Task: estimate the DFT-PBEsol result for the band of the bend of IrH bonded to 9 Ir (the lower in wavenumber of 2 such; one mode per cell) at the reacting site before the step Et* + H* → C2H6 (earlier: C2H6 dissociates at a bond to H) on bare Ir(111) (1.0 nm² cell) (remark: not checked against measurements).
Answer: infrared intensity I⊥ (per cell, field perpendicular to the surface plane) 0.0 km/mol

Task: estimate the rev-vdW-DF2 result for the band of the scissor of CH2 bonded to C and N (mixed with the antisymmetric deformation of CH3 bonded to C; the lower in wavenumber of 2 such; one mode per cell) at the reacting site before the step N-Hf(NH2)(NEtMe)2* + NH3 → N-Hf(NH2)2(NEtMe)* + HNEtMe (earlier: Hf(NEtMe)4 binds at N-H and loses NEtMe as HNEtMe, then NH3 replaces the grafted group's NEtMe with NH2, releasing HNEtMe) on β-Si3N4(0001) with NH2 and NH coverages of 6.0 and 6.0 nm⁻² (slab model with a cell area of 1.5 nm²) (remark: not checked against measurements).
Answer: infrared intensity I⊥ (per cell, field perpendicular to the surface plane) 0.1 km/mol

Task: estimate the r2SCAN+rVV10 result for the band of the torsion of OH bonded to Si (mixed with the skeletal bend at C bonded to three C and Ru; one mode per cell) at the reacting site after the step O-H* + Ru(EtCp)(dmpd) → O-Ru(dmpd)* + EtCpH (dmpd = 2,4-dimethylpentadienyl) on α-cristobalite SiO2(101) with 4.9 single silanols per nm² (1.6 nm² cell) (remark: not checked against measurements; the product may have lower forms; less sure, as it couples to atoms that were held).
Answer: infrared intensity I⊥ (per cell, field perpendicular to the surface plane) 4.0 km/mol

Q: What does r2SCAN+rVV10 give for the band of the antisymmetric Mo-O stretch of O bonded to Ga and Mo (mixed with the Ga-O stretch of O bonded to Ga and Mo; one mode per cell) at the reacting site after the step O-H* + O-MoO2Cl* → (O)2MoO2* + HCl (earlier: MoO2Cl2 binds at O-H and loses Cl as HCl) on amorphous InGaZnO4 slab bearing 6.9 OH per square nanometer of surface (slab model with a cell area of 1.2 nm²) (remark: not checked against measurements; one small patch, and a learned potential made the glass; the product may have lower forms)?
A: The infrared intensity I⊥ (per cell, field perpendicular to the surface plane) is 15 km/mol.

Q: What does r2SCAN+rVV10 give for the band of the symmetric N-C stretch of CH3 bonded to N (4 modes per cell) at the reacting site after the step Ti(NMe2)4 → Ti(NMe2)3* + NMe2* on Ru(0001) covered by a quarter monolayer of hcp-hollow O in a (2×2) structure (slab model with a cell area of 1.0 nm²) (remark: not checked against measurements; the product may have lower forms)?
A: The infrared intensity I⊥ (per cell, field perpendicular to the surface plane) is 41 km/mol.

Q: What does rev-vdW-DF2 give for the band of the Hf-O stretch of OH bonded to Hf (one mode per cell) at the reacting site after the step O-H* + O-Hf(OH)3* → (O)2Hf(OH)2* + H2O (earlier: HfCl4 binds at O-H and loses Cl as HCl, then H2O replaces the grafted group's Cl with OH, releasing HCl (three times)) on hydroxyl-terminated monoclinic HfO2(-111) with 2.3 terminal and 2.3 bridged OH per nm² (slab model with a cell area of 1.3 nm²) (remark: not checked against measurements; the product may have lower forms)?
A: The infrared intensity I⊥ (per cell, field perpendicular to the surface plane) is 110 km/mol.

Q: What does r2SCAN+rVV10 give for the band of the Si-H stretch of SiH bonded to three Si (2 modes per cell) at the reacting site after the step SnH4(g) → SnH3* + H* (at two bonded surface atoms (bare Si and bare Si)) on Si(110) slab with H atoms on the remaining surface sites (slab model with a cell area of 1.3 nm²) (remark: not checked against measurements; the product may have lower forms)?
A: The infrared intensity I⊥ (per cell, field perpendicular to the surface plane) is 15 km/mol.

Q: What does DFT-PBEsol give for the band of the umbrella of CH3 bonded to Si (one mode per cell) at the reacting site after the step SiH3CH3(g) → SiH2CH3* + H* (at the two atoms of one dimer (bare Si and bare Si)) on clean Si0.5Ge0.5(001)-2×1 (slab model with a cell area of 2.5 nm²) (remark: not checked against measurements; the product may have lower forms; rough, from few k-points)?
A: The in-plane IR intensity per cell (x + y) is 1.9 km/mol.